Computed values

tetragonal CoGa$_{4}$Al (I4/mcm, #140) by r²SCAN → majority-minus-minority spin polarisation of the current 0.00 %, smallest principal plasma frequency 2.79 eV, plasma frequency maximized over polarization directions 3.22 eV, ρλ figure of merit 22.3 10⁻¹⁶ Ω m², resistivity–mean free path product along the most favorable axis 18.6 10⁻¹⁶ Ω m², ρ$_{0λ}$ along the worst transport axis 24.8 10⁻¹⁶ Ω m²
orthorhombic Ti$_{3}$C$_{2}$N (Immm, #71) by r²SCAN → majority-minus-minority spin polarisation of the current 0.00 %, smallest principal plasma frequency 5.09 eV, plasma frequency maximized over polarization directions 5.68 eV, ρλ figure of merit 11.6 10⁻¹⁶ Ω m², resistivity–mean free path product along the most favorable axis 10.7 10⁻¹⁶ Ω m², ρ$_{0λ}$ along the worst transport axis 12.3 10⁻¹⁶ Ω m²
hexagonal HfSn$_{2}$ (P6$_{2}$22, #180) by r2SCAN+rVV10 → majority-minus-minority spin polarisation of the current 0.00 %, v$_{F}$ (rms) 7.08 10⁵ m/s, smallest principal plasma frequency 4.37 eV, ρλ figure of merit 16.2 10⁻¹⁶ Ω m², resistivity–mean free path product along the most favorable axis 14.9 10⁻¹⁶ Ω m², ρ$_{0λ}$ along the worst transport axis 19.7 10⁻¹⁶ Ω m²
Ti3MoN4 (Pm-3m) by r²SCAN → majority-minus-minority spin polarisation of the current 0.00 %, smallest principal plasma frequency 7.48 eV, plasma frequency maximized over polarization directions 7.48 eV, ρλ figure of merit 5.6 10⁻¹⁶ Ω m², resistivity–mean free path product along the most favorable axis 5.6 10⁻¹⁶ Ω m², ρ$_{0λ}$ along the worst transport axis 5.6 10⁻¹⁶ Ω m²
MoRe3 (Fm-3m) by r²SCAN → majority-minus-minority spin polarisation of the current 0.00 %, smallest principal plasma frequency 10.10 eV, plasma frequency maximized over polarization directions 10.10 eV, ρλ figure of merit 4.2 10⁻¹⁶ Ω m², resistivity–mean free path product along the most favorable axis 4.2 10⁻¹⁶ Ω m², ρ$_{0λ}$ along the worst transport axis 4.2 10⁻¹⁶ Ω m²
hexagonal ScZrN (P$\bar{6}$m2, #187) by r²SCAN → majority-minus-minority spin polarisation of the current 0.00 %, smallest principal plasma frequency 1.36 eV, plasma frequency maximized over polarization directions 2.48 eV, ρλ figure of merit 35.3 10⁻¹⁶ Ω m², resistivity–mean free path product along the most favorable axis 29.6 10⁻¹⁶ Ω m², ρ$_{0λ}$ along the worst transport axis 57.7 10⁻¹⁶ Ω m²
cubic Cs$_{2}$BiHgI$_{6}$ (Fm$\bar{3}$m, #225) by r2SCAN+rVV10 → majority-minus-minority spin polarisation of the current 0.00 %, v$_{F}$ (rms) 7.04 10⁵ m/s, smallest principal plasma frequency 2.47 eV, ρλ figure of merit 58.6 10⁻¹⁶ Ω m², resistivity–mean free path product along the most favorable axis 58.6 10⁻¹⁶ Ω m², ρ$_{0λ}$ along the worst transport axis 58.6 10⁻¹⁶ Ω m²
monoclinic Ag$_{2}$TeSe$_{2}$ (C2/m, #12) by r2SCAN+rVV10 → majority-minus-minority spin polarisation of the current 0.00 %, v$_{F}$ (rms) 6.61 10⁵ m/s, smallest principal plasma frequency 1.92 eV, ρλ figure of merit 34.3 10⁻¹⁶ Ω m², resistivity–mean free path product along the most favorable axis 25.7 10⁻¹⁶ Ω m², ρ$_{0λ}$ along the worst transport axis 71.5 10⁻¹⁶ Ω m²
monoclinic Ba$_{4}$PbBi$_{3}$O$_{12}$ (C2/m, #12) by r²SCAN → majority-minus-minority spin polarisation of the current 0.00 %, smallest principal plasma frequency 1.94 eV, plasma frequency maximized over polarization directions 2.84 eV, ρλ figure of merit 58.3 10⁻¹⁶ Ω m², resistivity–mean free path product along the most favorable axis 42.3 10⁻¹⁶ Ω m², ρ$_{0λ}$ along the worst transport axis 82.5 10⁻¹⁶ Ω m²
orthorhombic CaPd$_{2}$Si (Pnma, #62) by r²SCAN → majority-minus-minority spin polarisation of the current 0.00 %, smallest principal plasma frequency 3.34 eV, plasma frequency maximized over polarization directions 4.28 eV, ρλ figure of merit 18.9 10⁻¹⁶ Ω m², resistivity–mean free path product along the most favorable axis 14.7 10⁻¹⁶ Ω m², ρ$_{0λ}$ along the worst transport axis 23.6 10⁻¹⁶ Ω m²
tetragonal Sc$_{3}$Pt$_{2}$ (P4/mbm, #127) by r2SCAN+rVV10 → majority-minus-minority spin polarisation of the current 0.00 %, v$_{F}$ (rms) 3.18 10⁵ m/s, smallest principal plasma frequency 2.48 eV, ρλ figure of merit 20.9 10⁻¹⁶ Ω m², resistivity–mean free path product along the most favorable axis 14.5 10⁻¹⁶ Ω m², ρ$_{0λ}$ along the worst transport axis 26.7 10⁻¹⁶ Ω m²
cubic Ba$_{4}$O$_{3}$ (Pm$\bar{3}$m, #221) by r²SCAN → majority-minus-minority spin polarisation of the current 0.00 %, smallest principal plasma frequency 2.84 eV, plasma frequency maximized over polarization directions 2.84 eV, ρλ figure of merit 30.6 10⁻¹⁶ Ω m², resistivity–mean free path product along the most favorable axis 30.6 10⁻¹⁶ Ω m², ρ$_{0λ}$ along the worst transport axis 30.6 10⁻¹⁶ Ω m²
Ag4Au3Ga (I4/mmm) by r2SCAN+rVV10 → majority-minus-minority spin polarisation of the current 0.00 %, v$_{F}$ (rms) 11.44 10⁵ m/s, smallest principal plasma frequency 5.54 eV, ρλ figure of merit 12.4 10⁻¹⁶ Ω m², resistivity–mean free path product along the most favorable axis 10.8 10⁻¹⁶ Ω m², ρ$_{0λ}$ along the worst transport axis 17.8 10⁻¹⁶ Ω m²
cubic Sc$_{2}$OsZn (Fm$\bar{3}$m, #225) by r²SCAN → majority-minus-minority spin polarisation of the current 0.00 %, smallest principal plasma frequency 4.55 eV, plasma frequency maximized over polarization directions 4.55 eV, ρλ figure of merit 13.4 10⁻¹⁶ Ω m², resistivity–mean free path product along the most favorable axis 13.4 10⁻¹⁶ Ω m², ρ$_{0λ}$ along the worst transport axis 13.4 10⁻¹⁶ Ω m²
tetragonal Y$_{4}$SiS$_{3}$ (I4/mmm, #139) by r²SCAN → majority-minus-minority spin polarisation of the current 0.00 %, smallest principal plasma frequency 3.93 eV, plasma frequency maximized over polarization directions 4.72 eV, ρλ figure of merit 18.9 10⁻¹⁶ Ω m², resistivity–mean free path product along the most favorable axis 17.2 10⁻¹⁶ Ω m², ρ$_{0λ}$ along the worst transport axis 23.5 10⁻¹⁶ Ω m²
orthorhombic Ca$_{3}$Al$_{2}$Ge$_{2}$ (Immm, #71) by r²SCAN → majority-minus-minority spin polarisation of the current 0.00 %, smallest principal plasma frequency 0.93 eV, plasma frequency maximized over polarization directions 3.16 eV, ρλ figure of merit 38.2 10⁻¹⁶ Ω m², resistivity–mean free path product along the most favorable axis 23.1 10⁻¹⁶ Ω m², ρ$_{0λ}$ along the worst transport axis 299.8 10⁻¹⁶ Ω m²
ZrTi2 (P6/mmm) by r²SCAN → majority-minus-minority spin polarisation of the current 0.00 %, smallest principal plasma frequency 2.63 eV, plasma frequency maximized over polarization directions 2.69 eV, ρλ figure of merit 19.6 10⁻¹⁶ Ω m², resistivity–mean free path product along the most favorable axis 19.1 10⁻¹⁶ Ω m², ρ$_{0λ}$ along the worst transport axis 19.8 10⁻¹⁶ Ω m²
rhombohedral NdW$_{6}$Te$_{8}$ (R$\bar{3}$, #148) by r2SCAN+rVV10 → majority-minus-minority spin polarisation of the current 0.00 %, v$_{F}$ (rms) 1.66 10⁵ m/s, smallest principal plasma frequency 1.04 eV, ρλ figure of merit 49.5 10⁻¹⁶ Ω m², resistivity–mean free path product along the most favorable axis 27.7 10⁻¹⁶ Ω m², ρ$_{0λ}$ along the worst transport axis 81.3 10⁻¹⁶ Ω m²
cubic Y$_{4}$PtCd (F$\bar{4}$3m, #216) by r²SCAN → majority-minus-minority spin polarisation of the current 0.00 %, smallest principal plasma frequency 1.51 eV, plasma frequency maximized over polarization directions 1.51 eV, ρλ figure of merit 40.6 10⁻¹⁶ Ω m², resistivity–mean free path product along the most favorable axis 40.6 10⁻¹⁶ Ω m², ρ$_{0λ}$ along the worst transport axis 40.6 10⁻¹⁶ Ω m²
monoclinic Ti$_{3}$Nb$_{2}$Mo (P2$_{1}$/m, #11) by r²SCAN → majority-minus-minority spin polarisation of the current 0.00 %, smallest principal plasma frequency 3.13 eV, plasma frequency maximized over polarization directions 4.14 eV, ρλ figure of merit 12.4 10⁻¹⁶ Ω m², resistivity–mean free path product along the most favorable axis 9.4 10⁻¹⁶ Ω m², ρ$_{0λ}$ along the worst transport axis 16.0 10⁻¹⁶ Ω m²
rhombohedral Zr$_{2}$PTe (R3m, #160) by r²SCAN → majority-minus-minority spin polarisation of the current 0.00 %, smallest principal plasma frequency 4.51 eV, plasma frequency maximized over polarization directions 4.57 eV, ρλ figure of merit 14.1 10⁻¹⁶ Ω m², resistivity–mean free path product along the most favorable axis 13.3 10⁻¹⁶ Ω m², ρ$_{0λ}$ along the worst transport axis 14.6 10⁻¹⁶ Ω m²
tetragonal ScZrN$_{2}$ (P4/mmm, #123) by r²SCAN → majority-minus-minority spin polarisation of the current 0.00 %, smallest principal plasma frequency 6.50 eV, plasma frequency maximized over polarization directions 6.55 eV, ρλ figure of merit 11.1 10⁻¹⁶ Ω m², resistivity–mean free path product along the most favorable axis 11.0 10⁻¹⁶ Ω m², ρ$_{0λ}$ along the worst transport axis 11.2 10⁻¹⁶ Ω m²
Sc2ZnN (Cmcm) by r²SCAN → majority-minus-minority spin polarisation of the current 0.00 %, smallest principal plasma frequency 1.35 eV, plasma frequency maximized over polarization directions 4.28 eV, ρλ figure of merit 21.1 10⁻¹⁶ Ω m², resistivity–mean free path product along the most favorable axis 10.2 10⁻¹⁶ Ω m², ρ$_{0λ}$ along the worst transport axis 89.6 10⁻¹⁶ Ω m²
orthorhombic Ba$_{2}$Bi$_{3}$ (Immm, #71) by r2SCAN+rVV10 → majority-minus-minority spin polarisation of the current 0.00 %, v$_{F}$ (rms) 6.68 10⁵ m/s, smallest principal plasma frequency 1.04 eV, ρλ figure of merit 26.9 10⁻¹⁶ Ω m², resistivity–mean free path product along the most favorable axis 12.7 10⁻¹⁶ Ω m², ρ$_{0λ}$ along the worst transport axis 188.2 10⁻¹⁶ Ω m²
tetragonal RbIrSi (P4/nmm, #129) by r²SCAN → majority-minus-minority spin polarisation of the current 0.00 %, smallest principal plasma frequency 0.15 eV, plasma frequency maximized over polarization directions 2.51 eV, ρλ figure of merit 63.0 10⁻¹⁶ Ω m², resistivity–mean free path product along the most favorable axis 42.1 10⁻¹⁶ Ω m², v$_{F}$ (rms) 5.26 10⁵ m/s
hexagonal MoRu$_{3}$ (P6$_{3}$/mmc, #194) by r²SCAN → majority-minus-minority spin polarisation of the current 0.00 %, smallest principal plasma frequency 4.99 eV, plasma frequency maximized over polarization directions 6.81 eV, ρλ figure of merit 6.9 10⁻¹⁶ Ω m², resistivity–mean free path product along the most favorable axis 4.7 10⁻¹⁶ Ω m², ρ$_{0λ}$ along the worst transport axis 9.1 10⁻¹⁶ Ω m²
orthorhombic K$_{2}$PtAs (Cmcm, #63) by r²SCAN → majority-minus-minority spin polarisation of the current -29 %, smallest principal plasma frequency 0.49 eV, plasma frequency maximized over polarization directions 3.55 eV, ρλ figure of merit 46.6 10⁻¹⁶ Ω m², resistivity–mean free path product along the most favorable axis 17.0 10⁻¹⁶ Ω m², ρ$_{0λ}$ along the worst transport axis 754.3 10⁻¹⁶ Ω m²
hexagonal InHf$_{3}$N$_{2}$ (P6$_{3}$/mmc, #194) by r²SCAN → majority-minus-minority spin polarisation of the current 0.00 %, smallest principal plasma frequency 2.77 eV, plasma frequency maximized over polarization directions 3.05 eV, ρλ figure of merit 21.9 10⁻¹⁶ Ω m², resistivity–mean free path product along the most favorable axis 20.6 10⁻¹⁶ Ω m², ρ$_{0λ}$ along the worst transport axis 25.1 10⁻¹⁶ Ω m²
Y2OsC2 (Pnma) by r²SCAN → majority-minus-minority spin polarisation of the current 0.00 %, smallest principal plasma frequency 2.33 eV, plasma frequency maximized over polarization directions 2.37 eV, ρλ figure of merit 27.2 10⁻¹⁶ Ω m², resistivity–mean free path product along the most favorable axis 25.1 10⁻¹⁶ Ω m², ρ$_{0λ}$ along the worst transport axis 30.2 10⁻¹⁶ Ω m²
rhombohedral In$_{3}$Se$_{2}$ (R$\bar{3}$m, #166) by r2SCAN+rVV10 → majority-minus-minority spin polarisation of the current 0.00 %, v$_{F}$ (rms) 7.81 10⁵ m/s, smallest principal plasma frequency 3.60 eV, ρλ figure of merit 27.9 10⁻¹⁶ Ω m², resistivity–mean free path product along the most favorable axis 26.5 10⁻¹⁶ Ω m², ρ$_{0λ}$ along the worst transport axis 31.2 10⁻¹⁶ Ω m²
cubic W$_{3}$Al (Pm$\bar{3}$n, #223) by r²SCAN → majority-minus-minority spin polarisation of the current 0.00 %, smallest principal plasma frequency 4.64 eV, plasma frequency maximized over polarization directions 4.64 eV, ρλ figure of merit 13.3 10⁻¹⁶ Ω m², resistivity–mean free path product along the most favorable axis 13.3 10⁻¹⁶ Ω m², ρ$_{0λ}$ along the worst transport axis 13.3 10⁻¹⁶ Ω m²
W5Ge3 (I4/mcm) by r²SCAN → majority-minus-minority spin polarisation of the current 0.00 %, smallest principal plasma frequency 3.19 eV, plasma frequency maximized over polarization directions 3.32 eV, ρλ figure of merit 17.2 10⁻¹⁶ Ω m², resistivity–mean free path product along the most favorable axis 16.9 10⁻¹⁶ Ω m², ρ$_{0λ}$ along the worst transport axis 17.7 10⁻¹⁶ Ω m²